DFT results

monoclinic MgAl2GeN4 [Pm, monoclinic], O replacing N (next to 1 Al, 1 Ge and 2 Mg), 1 in 16 / LDA / computed max. energy gap near EF: 2.187 eV / computed E_gap (HOMO-LUMO): 0.000 eV
orthorhombic TiNbNi intermetallic [Ima2, orthorhombic], (010)-oriented surface, 9.1 Å film / PET-OMat-S (machine-learned potential) / surface energy: 2.09 J m⁻²
Sc2ZrN3 (scandium zirconium nitride), thin film exposing the (001) face, about 10 Å thick ({110} on the underlying cubic axes), with In for the outermost Sc / LDA / density of states N(E) averaged over approximately EF ± 0.2 eV: 0.256 states/eV per atom
monoclinic WAlO4 (tungsten aluminum oxide) [C2/m, monoclinic], P replacing O (site 1 of 3), 12.5% P / r2SCAN-L / net magnetic moment of the simulation cell (spin only): 1 μB / largest atomic spin magnetic moment: 0.305 μB